Simulation summary

Within DFT-r2SCAN, a selenium dopant on an oxygen site in ferroelectric LiTaO3 (space group R3c) is found to have a nearest-neighbour Se–O distance, charge state +4 of 1.81 Å, a Δr(Se) from the lattice site, q = +4 of 1.61 Å, a nearest-neighbour Se–O distance, charge state +2 of 1.87 Å, a Δr(Se) from the lattice site, q = +2 of 0.73 Å, a nearest-neighbour Se–Li distance, charge state 0 of 2.26 Å and a Δr(Se) from the lattice site, q = 0 of 0.45 Å.
A selenium dopant on an oxygen site in ordered Hf0.5Zr0.5O2 (space group Cmmm) (4j position with 2 Hf + 1 Zr coordination, d_mean = 2.10 Å) was studied in DFT-r2SCAN, where its nearest-neighbour Se–O distance, charge state +6 equals 1.68 Å, its Δr(Se) from the lattice site, q = +6 equals 1.74 Å, its nearest-neighbour Se–O distance, charge state +4 equals 1.76 Å, its Δr(Se) from the lattice site, q = +4 equals 1.66 Å, its nearest-neighbour Se–Zr distance, charge state 0 equals 2.49 Å and its Δr(Se) from the lattice site, q = 0 equals 0.67 Å.